{"formula": "iridium", "sg": "No. 225", "case": "cleavage along a (111) plane doped with La at Ir sites, 3.91 La per nm² or 1 per 4 primitive cells of the plane, neutral cell, cut between atomic planes 2.22 Å apart", "xc": "r2SCAN+rVV10 on r2SCAN geometries", "remark": "not checked against measurements; r2SCAN probably overstates the clean faces' magnetism", "change in the work of rigid separation from the pure host value, per lanthanum atom [eV]": -1.84, "ideal cleavage strength (rigid separation, estimated at the opening where the r2SCAN stress peaks) [GPa]": 32.7, "peak traction change Δσ_max/σ_max,0 relative to the pure crystal (estimated at the r²SCAN peak opening) [%]": -27.4}